First-principles data

According to r²SCAN, a Ga atom (with a share of the trapped electrons; neighbours O at 1.84, 1.90 and 1.94 Å; nearest metal Ga at 2.42 Å; 1.64 Å from the defect) at an O vacancy (charge 0; the missing O was bonded to 3 Ga; nearest metals Ga at 1.5 Å, Ga at 1.6 Å, Ga at 2.3 Å, In at 3.5 Å and Ga at 3.7 Å) in amorphous In-Ga oxide (In:Ga = 1:5) (remark: not checked against measurements; a learned potential made the glass; with the core hole its sign may differ) has an initial-state Ga 1s core-level shift (CLS) from the mean Ga binding energy in the defect-free film of 0.09 eV and an initial-state gallium 1s core-electron binding energy minus that of the same atom without the defect of -0.06 eV. According to r²SCAN, a Ga atom (bonded to 5 O; 3.99 Å from the defect) at an O vacancy holding two H (charge 0; as two H on metals; the missing O was bonded to 2 Ga and 1 Zn; nearest metals Ga at 1.7 Å, Ga at 1.9 Å, Zn at 2.0 Å, Ga at 3.0 Å and Ga at 3.2 Å) in non-crystalline Ga-Zn oxide of metal composition Ga:Zn = 5:1 (remark: not checked against measurements; a learned potential made the glass; with the core hole its sign may differ) has an initial-state Ga 1s core-level shift (CLS) from the mean Ga binding energy in the defect-free film of 0.27 eV and an initial-state gallium 1s core-electron binding energy minus that of the same atom without the defect of 0.18 eV. At the r²SCAN level, a Ga atom (bonded to 5 O; 3.79 Å from the defect) at interstitial H (charge -1; as H on metal; nearest metals Ga at 1.6 Å, Ga at 2.8 Å, Ga at 2.9 Å, Ga at 3.0 Å and Ga at 3.2 Å) in am-Ga₂O₃ (remark: not checked against measurements; a learned potential made the glass; usually not the lowest form at this charge; without the cell's charged background, about 0.2 eV higher per unit of positive charge; with the core hole its sign may differ) shows an initial-state Ga 1s core-level shift (CLS) from the mean Ga binding energy in the defect-free film of -0.16 eV and an initial-state gallium 1s core-electron binding energy minus that of the same atom without the defect of -0.24 eV. At the r²SCAN level, a Ga atom (bonded to 4 O; 3.75 Å from the defect) at interstitial H (charge -1; as H on metal; nearest metals In at 1.9 Å, In at 1.9 Å, In at 2.8 Å, Ga at 3.0 Å and Ga at 3.1 Å) in amorphous multicomponent oxide with In, Ga and Zn cations in a mole ratio of 2:3:1 (remark: not checked against measurements; a learned potential made the glass; usually not the lowest form at this charge; includes a lasting rearrangement of the glass; without the cell's charged background, about 0.2 eV higher per unit of positive charge; with the core hole its sign may differ) shows an initial-state Ga 1s core-level shift (CLS) from the mean Ga binding energy in the defect-free film of -0.61 eV and an initial-state gallium 1s core-electron binding energy minus that of the same atom without the defect of -0.68 eV. According to r²SCAN, a Ga atom (bonded to 4 O; 2.83 Å from the defect) at interstitial H (charge +1; as a hydroxyl; nearest metals Ga at 2.4 Å, In at 2.6 Å, Ga at 2.8 Å, Ga at 2.9 Å and In at 3.0 Å) in non-crystalline In-Ga oxide of metal composition In:Ga = 2:1 (remark: not checked against measurements; a learned potential made the glass; without the cell's charged background, about 0.2 eV higher per unit of positive charge; with the core hole its sign may differ) has an initial-state Ga 1s core-level shift (CLS) from the mean Ga binding energy in the defect-free film of 0.25 eV and an initial-state gallium 1s core-electron binding energy minus that of the same atom without the defect of 0.13 eV. According to r²SCAN, a Ga atom (bonded to 4 O; 3.94 Å from the defect) at an O vacancy (charge 0; the missing O was bonded to 2 Ga and 1 Zn; nearest metals Ga at 1.6 Å, Zn at 1.7 Å, Ga at 2.8 Å, Zn at 3.0 Å and Ga at 3.2 Å) in non-crystalline Ga-Zn oxide of metal composition Ga:Zn = 1:1 (remark: not checked against measurements; a learned potential made the glass; with the core hole its sign may differ) has an initial-state Ga 1s core-level shift (CLS) from the mean Ga binding energy in the defect-free film of -0.09 eV and an initial-state gallium 1s core-electron binding energy minus that of the same atom without the defect of -0.13 eV. According to r²SCAN, a Ga atom (with a share of the trapped electrons; neighbours O at 1.87, 1.89 and 1.92 Å; nearest metal Zn at 2.31 Å; 4.15 Å from the defect) at interstitial H (charge -1; as a hydroxyl; nearest metals Zn at 2.2 Å, Zn at 2.5 Å, Ga at 2.5 Å, Ga at 2.7 Å and Ga at 2.7 Å) in non-crystalline Ga-Zn oxide of metal composition Ga:Zn = 2:1 (remark: not checked against measurements; a learned potential made the glass; the structure isn't a minimum in HSE06; metals trap two of the electrons; includes a lasting rearrangement of the glass; without the cell's charged background, about 0.2 eV higher per unit of positive charge; with the core hole its sign may differ) has an initial-state Ga 1s core-level shift (CLS) from the mean Ga binding energy in the defect-free film of -0.70 eV and an initial-state gallium 1s core-electron binding energy minus that of the same atom without the defect of -0.51 eV. At the r²SCAN level, a Ga atom (bonded to 4 O; 3.47 Å from the defect) at an O vacancy (charge 0; the missing O was bonded to 3 Ga; nearest metals Ga at 1.5 Å, Ga at 1.7 Å, Ga at 2.5 Å, Ga at 3.3 Å and Ga at 3.5 Å) in amorphous multicomponent oxide with In, Ga and Zn cations in a mole ratio of 1:4:1 (remark: not checked against measurements; a learned potential made the glass; with the core hole its sign may differ) shows an initial-state Ga 1s core-level shift (CLS) from the mean Ga binding energy in the defect-free film of 0.24 eV and an initial-state gallium 1s core-electron binding energy minus that of the same atom without the defect of 0.06 eV.